Calculated properties

## zinc orthotellurate (Zn3TeO6) (space group R3, #146)
an optimally tuned hybrid (PBE-based, with a spin-orbit correction) results
theoretical E_g^dir − E_g (optimally tuned hybrid): 0.03 eV

## InYSb2O8 (space group P2/c, #13)
an optimally tuned hybrid (PBE-based, with a spin-orbit correction) results
theoretical E_g^dir − E_g (optimally tuned hybrid): 0.05 eV

## ScLiS2 (space group R-3m, #166)
an optimally tuned hybrid (PBE-based) results
theoretical E_g^dir − E_g (optimally tuned hybrid): 1.20 eV
tuned short-range exact-exchange mixing parameter: 30.2 %
spread of the Wannier function used for tuning: 2.15 Å²

## hexagonal LaCl3 (space group P63/m)
an optimally tuned hybrid (PBE-based, with a spin-orbit correction) results
theoretical E_g^dir − E_g (optimally tuned hybrid): 0.00 eV

## Sr2AlSbO6 (space group Fm-3m)
an optimally tuned hybrid (PBE-based, with a spin-orbit correction) results
theoretical E_g^dir − E_g (optimally tuned hybrid): 0.00 eV

## TiPbF6 (space group F-43m, #216)
an optimally tuned hybrid (PBE-based, with a spin-orbit correction) results
theoretical E_g^dir − E_g (optimally tuned hybrid): 0.05 eV

## GaSbO4 (space group Cmmm)
an optimally tuned hybrid (PBE-based, with a spin-orbit correction) results
theoretical E_g^dir − E_g (optimally tuned hybrid): 0.00 eV

## In2ScLiCl6 (space group Fm-3m, #225)
an optimally tuned hybrid (PBE-based, with a spin-orbit correction) results
theoretical E_g^dir − E_g (optimally tuned hybrid): 0.00 eV

## Zn2LiBO4 (space group Pmc21, #26)
an optimally tuned hybrid (PBE-based, with a spin-orbit correction) results
theoretical E_g^dir − E_g (optimally tuned hybrid): 0.11 eV

## LaCd2SbO6 (space group P42/n)
an optimally tuned hybrid (PBE-based, with a spin-orbit correction) results
theoretical E_g^dir − E_g (optimally tuned hybrid): 0.00 eV

## Li2AlO2F (space group P-3m1)
an optimally tuned hybrid (PBE-based) results
theoretical E_g^dir − E_g (optimally tuned hybrid): 0.00 eV
tuned short-range exact-exchange mixing parameter: 35.9 %
spread of the Wannier function used for tuning: 0.84 Å²

## LiGaSi2O6 (space group C2/c)
an optimally tuned hybrid (PBE-based, with a spin-orbit correction) results
theoretical E_g^dir − E_g (optimally tuned hybrid): 0.16 eV

## HfNF (space group P21/c, #14)
an optimally tuned hybrid (PBE-based, with a spin-orbit correction) results
theoretical E_g^dir − E_g (optimally tuned hybrid): 0.43 eV

## Te2SeO7 (space group Pmn21, #31)
an optimally tuned hybrid (PBE-based, with a spin-orbit correction) results
theoretical E_g^dir − E_g (optimally tuned hybrid): 0.12 eV

## SnBa4S4F4 (space group I-42m, #121)
an optimally tuned hybrid (PBE-based, with a spin-orbit correction) results
theoretical E_g^dir − E_g (optimally tuned hybrid): 0.00 eV

## Cu3Na3P2 (space group P-3m1, #164)
an optimally tuned hybrid (PBE-based, with a spin-orbit correction) results
theoretical E_g^dir − E_g (optimally tuned hybrid): 0.11 eV

## ordered CaZr0.5Ti0.5O3 (space group R3, #146)
an optimally tuned hybrid (PBE-based, with a spin-orbit correction) results
theoretical E_g^dir − E_g (optimally tuned hybrid): 0.08 eV

## chromium(VI) oxide (CrO3) (space group Ama2, #40)
an optimally tuned hybrid (PBE-based) results
theoretical E_g^dir − E_g (optimally tuned hybrid): 0.08 eV
tuned short-range exact-exchange mixing parameter: 16.8 %
spread of the Wannier function used for tuning: 1.01 Å²

## SnZnSrSe4 (space group I222, #23)
an optimally tuned hybrid (PBE-based, with a spin-orbit correction) results
theoretical E_g^dir − E_g (optimally tuned hybrid): 0.27 eV

## niobium dioxide bromide (NbO2Br) (space group Ama2, #40)
an optimally tuned hybrid (PBE-based, with a spin-orbit correction) results
theoretical E_g^dir − E_g (optimally tuned hybrid): 0.03 eV

## PdK2P2 (space group Cmcm, #63)
an optimally tuned hybrid (PBE-based, with a spin-orbit correction) results
theoretical E_g^dir − E_g (optimally tuned hybrid): 0.06 eV

## InKO2 (space group P63/mmc, #194)
an optimally tuned hybrid (PBE-based, with a spin-orbit correction) results
theoretical E_g^dir − E_g (optimally tuned hybrid): 0.08 eV

## disilicon dinitride oxide (Si2ON2) (space group Cmc21, #36)
an optimally tuned hybrid (PBE-based) results
theoretical E_g^dir − E_g (optimally tuned hybrid): 0.00 eV
tuned short-range exact-exchange mixing parameter: 31.9 %
spread of the Wannier function used for tuning: 1.20 Å²

## AlGaO3 (space group R-3, #148)
an optimally tuned hybrid (PBE-based, with a spin-orbit correction) results
theoretical E_g^dir − E_g (optimally tuned hybrid): 0.13 eV